r²SCAN+U predicts that Cu3MgFe4O12 (Im-3) has a Cu 3d partial density of states at the Fermi level per eV per Cu atom of 0.034, a Fe 3d partial density of states at the Fermi level per eV per Fe atom of 0.094 and an O 2p partial density of states at the Fermi level per eV per O atom of 0.10.
DFT-r2SCAN predicts that TaFe<sub>2</sub>Ru (F-43m, No. 216) has a Ta 5d partial density of states at the Fermi level per eV per Ta atom of 0.29, a Fe 3d partial density of states at the Fermi level per eV per Fe atom of 0.19 and a Ru 4d partial density of states at the Fermi level per eV per Ru atom of 0.15.
DFT-r2SCAN gives MgAu<sub>6</sub>Sb (P4/mmm, No. 123) an Au 5d partial density of states at the Fermi level per eV per Au atom of 0.10, a Sb 5s partial density of states at the Fermi level per eV per Sb atom of 0.051 and a Sb 5p partial density of states at the Fermi level per eV per Sb atom of 0.69.
DFT-r2SCAN gives IrCu<sub>8</sub> (I4/mmm, No. 139) an Ir 5d partial density of states at the Fermi level per eV per Ir atom of 1.04 and a Cu 3d partial density of states at the Fermi level per eV per Cu atom of 0.15.